Simulation summary

Ba2CuAu6In (C2/m); r2SCAN; nearest-neighbour Cu–Au distance 2.53 Å; nearest-neighbour Au–In distance 2.71 Å; nearest-neighbour Ba–Au distance 3.47 Å
orthorhombic LiCdPO₄ (Pna2₁); r2SCAN; slope of Eg versus pressure 48.7 meV/GPa; computed ∂Eg/∂(ln V) -3.74 eV; computed direct band gap deformation potential ∂Eg,dir/∂ln V -3.91 eV; bulk modulus 76.8 GPa
cubic FeRuAlSi (F4̄3m); r2SCAN; 3p orbital population per Si atom (occupied states) 2.7; EF-referenced center of mass of the occupied Si 3p partial DOS -4.79 eV
orthorhombic LaY₂Ni₃In₃ (Amm2); r2SCAN; ⟨V_Bader⟩(La) 22.0 Å3; ⟨V_Bader⟩(Y) 16.2 Å3; ⟨V_Bader⟩(Ni) 20.1 Å3; ⟨V_Bader⟩(In) 23.9 Å3